Computed values

* orthorhombic Ti6MoCo5 (0 1 0) surface (space group Cmmm), slab thickness = 6.3 Å: SG4 work function φ 4.18 eV
* tetragonal Rb4HfTe4 (space group I-42m): PET-MAD-S 1.6 (machine-learned potential) atomic volume 45.6 A^3/atom
* monoclinic Mg2Au2Ag3 (space group C2/m): MS0 (remark: doubtful: it includes the strain energy of another functional's geometry) ΔH_f -0.36 eV atom⁻¹
* rhombohedral Ba2RhNi2 (10-10) surface (space group R-3m), slab thickness = 3.7 Å: DFT (PBEsol) (remark: doubtful: a label or description may not fit the structure that was computed) work function φ 2.14 eV
* tetragonal SrCaAl4Po8 (space group P422): PET-MAD-S 1.6 (machine-learned potential) G_VRH 12.77 GPa, Hill-averaged Young's modulus 32.64 GPa, highest Gamma-point phonon wavenumber of the calculated cell 341.2 cm⁻¹, E_mix (ref. SrAl2Po4 and CaAl2Po4, both I422) 0.368 meV/atom, Poisson's ratio (Hill) 0.278, longitudinal sound speed in the polycrystalline material 2.549 km/s
* monoclinic Rb2NaMnO4 (space group P21/m), oxygen-site nitrogen (N_O) (site 1 of 3), 1 in every 16 substituted: DFT-LDA (remark: doubtful: it includes the strain energy of another functional's geometry) substitutional energy 3.24 eV
* antifluorite lithium sulfide (1 1 0) surface (space group Fm-3m), slab thickness = 12.0 Å: WC ionization potential (IP) 5.36 eV
* Sc4AgZn (space group P4/mmm): DFT (PBEsol) bulk elastic modulus 71 GPa
* monoclinic MgCu2V2O8 (space group C2/m), vanadium-site niobium (Nb_V), 1 in every 4 substituted: BEEF-vdW (remark: not the ground state) electronic DOS in a window of about ±0.4 eV centered on the Fermi energy 0.164 states/eV per atom, spin polarization P close to the Fermi level -60.93 %, total magnetization of the cell 3.912 μ_B, maximum spin magnetic moment on a single atom 0.538 μ_B
* monoclinic Cu4ZrSnS6 (space group Cm): r2SCAN meta-GGA mean bond length at the Sn site for 4-fold coordination 2.440 Å, mean bond length at the Zr site for 4-fold coordination 2.444 Å
* hexagonal HfZr6In (space group P-6m2), zirconium-site tantalum (Ta_Zr) (site 1 of 2), Ta doping level: 8.33%: HSE06 hybrid DFT electronic DOS in a window of about ±0.4 eV centered on the Fermi energy 0.652 states/eV per atom
* orthorhombic NbWMo4 (1 0 0) surface (space group Cmm2), slab thickness = 4.7 Å: rev-vdW-DF2 calculated band gap 0.00 eV
* trigonal ZrNb3V8 (space group P3m1): MVS electronic DOS in a window of about ±0.4 eV centered on the Fermi energy 1.240 states/eV per atom
* orthorhombic palladium diselenide, palladium-site rhenium (Re_Pd), 1 in every 8 substituted: HSE06 hybrid DFT calculated highest occupied to lowest unoccupied eigenvalue gap 0.000 eV
* monoclinic ScSb3Se4Te2 (space group Pm), freestanding sheet, 1L nanosheet: rVV10 ΔH_f -0.48 eV atom⁻¹
* rhombohedral Po2Bi2S (space group R-3m): DFT-LDA lowest zone-center optical phonon frequency (negative if imaginary) 39.90 cm⁻¹
* Ga7Al3 (space group P-1): SOGGA electronic DOS in a window of about ±0.4 eV centered on the Fermi energy 0.387 states/eV per atom
* triclinic ordered Hg0.5Zn0.5Te (space group P1), neutral vacant tellurium site (Va_Te) (site 5 of 6), 24 atoms per supercell, pure elements as reference: HSE06 hybrid DFT E_form 1.49 eV
* orthorhombic V3C2 (space group Cmcm): HISS electronic DOS in a window of about ±0.4 eV centered on the Fermi energy 0.302 states/eV per atom
* CsBeF3 (space group P212121), (100) surface, 4.8 Å film: r2SCAN meta-GGA ionization potential (IP) 7.74 eV
* tetragonal Mg4RhCu3 (space group P4/mmm): MS-PBEl electronic DOS in a window of about ±0.4 eV centered on the Fermi energy 0.391 states/eV per atom
* tetragonal Ga3Al2N2P3 (space group I-4m2): B3LYP calculated widest DOS gap near the Fermi level E_F 1.298 eV, calculated highest occupied to lowest unoccupied eigenvalue gap 1.298 eV
* rhombohedral Sr4IrS6 (space group R-3c): MACE-MPA-0 (machine-learned potential) ΔH_f -1.55 eV atom⁻¹
* cubic TiIrCoSi (space group F-43m), silicon-site indium (In_Si), 1 in every 8 substituted: r2SCAN meta-GGA (remark: not the ground state) unit-cell edge length a 5.971 Å, avg. dopant–NN distance (8 neighbors) 2.685 Å, lattice volume change on a per-atom basis 1.896 %
* D019 MoCo3, cobalt-site lead (Pb_Co), 1 in every 18 substituted: DFT (PBEsol) substitutional energy 3.13 eV
* orthorhombic CdHg2SeTe2 (space group Imm2): MACE-MPA-0 (machine-learned potential) lowest zone-center optical phonon frequency (negative if imaginary) 23.91 cm⁻¹
* orthorhombic B2InP2As (space group Pmm2): HSE06 hybrid DFT calculated band gap 0.50 eV
* tetragonal TaNbCu3Al3 (space group P4mm), neutral aluminum-on-niobium antisite defect (Al_Nb), supercell size: 32 atoms: r2SCAN+SOC electronic DOS in a window of about ±0.4 eV centered on the Fermi energy 0.446 states/eV per atom
* tetragonal ordered Ba0.5Ca0.5 (1 1 0) surface (space group P4/nmm), slab thickness = 9.9 Å: DFT-LDA (remark: doubtful: it includes the strain energy of another functional's geometry) surface energy 0.55 J/m2
* Mn3Al9Si (space group P63/mmc), Ag substituting for Mn, 1 in 6: r2SCAN+rVV10 substitutional energy 2.08 eV
* CaRuNiGa2 (space group I-4m2), (100) surface, 8.3 Å film: DFT (PBEsol) work function φ 3.99 eV
* monoclinic Cd3Mg3Se5Te (space group Cm): PET-MAD-S 1.6+D3(BJ) (machine-learned potential) bulk elastic modulus 48 GPa